Calculated properties

Compound & Space group & Case & Theory & Remark & Result \\
\hline
an N vacancy with added H near the interface of Si3N4 on the polar faces of GaN & - & 6.0 Å into the GaN from interface 2, the N face, (000-1), of GaN against Si3N4 & DFT (r2SCAN) & one site in one model; the passivant doesn't stay bonded at the defect; not checked against measurements & H binding energy (positive if bound) relative to interstitial H 4.9 Å into GaN, Fermi level at the GaN VBM 0.00 eV; binding energy (positive if bound) relative to interstitial H 4.9 Å into the GaN, Fermi level at mid-gap of GaN 0.00 eV \\
Ga-Zn-O in the amorphous phase (Ga:Zn at. ratio 5:1) & - & O atom (bonded to 2 Ga and 2 Zn at 1.91 to 2.12 Å), quenched structure 4, no defects & HSE06 on r²SCAN geometries & such values missed their lab check; a learned potential made the glass & ¹⁷O quadrupole coupling C_Q (eQV_zz/h) -2.43 MHz \\
outward diffusion of H at the Al/Ru-terminated RuAl(110) surface & - & 1.3 H atoms/nm², from its most stable site 2.15 to 4.3 Å deep to that up to 2.15 Å deep & RPBE on rescaled rev-vdW-DF2 geometries & not checked against measurements & overall barrier height excluding zero-point energy 0.22 eV \\
monoclinic zirconia & - & Cl$_\text{O}$-Al$_\text{Zr}$, charge +1, spin 1/2, on the O site with 3 Zr at a mean 2.09 Å, about C1 symmetry, nucleus: O with 3 Zr at 2.17 to 2.24 Å, with the most spin & hybrid DFT (HSE06) & this charge is never the stable one & N$_{p}$↑ − N$_{p}$↓ in the atom's PAW sphere 0.654 electrons \\
w-aluminum nitride & - & Pd$_\text{Al}$, spin-1/2 center with charge -2, near-Cs symmetry & r²SCAN on HSE06 geometries & - & summed spin population Σρ(Al) 0.03 electrons; summed spin population Σρ(N) 0.31 electrons; summed spin population Σρ(Pd) 0.66 electrons \\
the aqueous cleavage of the Ge-N bond of GeF3-NHGe(OH)3 (a cluster model of the oxidised surface of a nitride of Ge) by H3PO4 & - & 3 further explicit waters, etchant at 1 mol/L, associative path & ωB97M-V/SMD//B3LYP-D4 & this method missed its lab check & Δ‡G at 25 °C (greatest increase from the reactants or any preceding local minimum) 61.2 kJ/mol; log10 of the Eyring rate constant per bond (s⁻¹) at 25 °C and 1 M etchant 2.1 \\
In-Zn-O in the amorphous phase (In:Zn at. ratio 5:1) & - & O atom (bonded to 3 In; 2.64 Å from the defect) at interstitial H (charge -1; as H on metal; nearest metals In at 1.8 Å, In at 1.9 Å, In at 3.0 Å, In at 3.5 Å and Zn at 3.6 Å) & DFT (r2SCAN) & not checked against measurements; a learned potential made the glass; usually not the lowest form at this charge; without the cell's charged background, about 0.2 eV higher per unit of positive charge; with the core hole its sign may differ & O 1s binding energy shift in the initial-state approximation, relative to the O mean in the pristine film -0.47 eV; O 1s binding energy shift in the initial-state approximation, relative to the same atom without the defect -0.10 eV \\
α-quartz SiO2(0001) with 9.7 F per nm² & - & C atom (bonded to 3 H and O) of intact adsorbed MeOH, coverage 0.70 per nm² & PBEsol ΔSCF on r²SCAN+rVV10 geometries & its lab check passed, but had no case like this & BE(C 1s) relative to E$_{vac}$ of the surface prior to adsorption (single-line experimental calibration) 293.01 eV \\
amorphous HfO2 on amorphous InGaZnO4 & - & Ga atom (bonded to 5 O at 1.88 to 2.05 Å; 2.4 Å from the defect's centre; 2.6 Å into the amorphous InGaZnO4 from the interface) at an O vacancy (charge +2; 0.9 Å into the amorphous InGaZnO4 from the interface) in a stack & HSE06 ΔSCF & atoms' shifts narrowly missed their lab check; one small model of the interface; includes a wider rearrangement of the stack & E$_{B}$(Ga 2p, with defect) − E$_{B}$(Ga 2p, same atom without defect) 0.62 eV \\
the aqueous cleavage of the Si-O bond of Si(OSi(OH)3)F2-OSi(OH)3 (a cluster model of SiO2) by water (helped by H3PO4) & - & 3 further explicit waters, etchant at 1 mol/L, associative path & B3LYP-D4/C-PCM & this method missed its lab check & Gibbs free energy rise ΔG (25 °C, between the two barrier-defining points of ωB97M-V) 26.8 kJ/mol \\
β-Si3N4(0001) with 6.0 NH2 and 6.0 NH per nm² & - & reaction N-SiMe(NMe2)2* + NH3 → N-SiMe(NH2)(NMe2)* + HNMe2 (co-reactant's ligand exchange; following N-H* + SiMe(NMe2)3 → N-SiMe(NMe2)2* + HNMe2; the grafted Si is bonded to one NH of the surface), 1.50 nm² cell & transition-state theory on r²SCAN+rVV10 & this method missed its lab check on barriers & log10 of the rate constant (s⁻¹) for reaction from the adsorbed state at 300 °C -3.0; log10 of the rate constant (s⁻¹) for reaction from the adsorbed state at 400 °C -1.0 \\
gaseous Cu(dmae)2 & - & name: bis(2-dimethylaminoethoxo)copper & ωB97M-V//ωB97X-D3(BJ) & - & proportion of Cu 3d character in the extra electron's orbital at the rearranged anion geometry 55 %; proportion of O 2p character in the extra electron's orbital at the rearranged anion geometry 25 %; proportion of Cu 4s character in the extra electron's orbital at the rearranged anion geometry 11 %; spatial extent (rms radius) of the excess-electron orbital in the anion at its rearranged geometry 1.6 Å \\
Mo(C$_{6}$H$_{6}$)$_{2}$* → Mo(C$_{6}$H$_{6}$)* + C$_{6}$H$_{6}$* on CO-precovered Mo(321) (6.6 CO/nm²) & - & 1.67 nm² surface supercell & harmonic transition-state theory on RPBE//rev-vdW-DF2 & a bond is so stretched that an adsorbate may be little more than its pieces; the saddle has no imaginary mode on a rigid slab; a lower path may have been missed; may be too fast, as any rise to the separated fragments isn't counted; the reactant is unbound in this method, so this means little & log₁₀ of the forward rate constant k$_{f}$ (s⁻¹) at 200 °C 4.5; log₁₀ of the forward rate constant k$_{f}$ (s⁻¹) at 300 °C 6.0; log₁₀ of the forward rate constant k$_{f}$ (s⁻¹) at 400 °C 7.0 \\
scandium trialuminide & Pm-3m & V$_\text{Sc}$-H$_\text{i}$, in a hole beside the vacant site & DFT (PBEsol) & not checked against measurements & ΔE$_{f}$ relative to the most stable H site (Al-rich limit set by E$_{f}$ = 0 for a native defect) 0.00 eV; ΔE$_{f}$ relative to the most stable H site (Sc-rich limit set by E$_{f}$ = 0 for a native defect) 2.38 eV; relative formation energy of H (most stable site = 0) at chemical potentials midway between the two limits 1.11 eV \\
corundum (alumina) & - & Sc$_\text{Al}$, q = -1, spin S = 1/2 & DFT (r2SCAN) & - & separation between the scandium atom and each of its 3 nearest oxygen atoms 2.04 Å; Sc–O stretching force constant for the 3 nearest O neighbors 8.6 eV/Å²; Sc–O distance (4th to 6th nearest O atoms) 2.20 Å; radial spring constant between scandium and the 4th to 6th closest oxygen atoms 5.4 eV/Å² \\
Nb2N & P-31m & Cd migration by the vacancy mechanism, on Nb's site, paired with a vacancy of Nb & RPBE on r²SCAN geometries & not checked against measurements & E$_{b}$(solute–vacancy), with E$_{b}$ > 0 for attraction 0.36 eV \\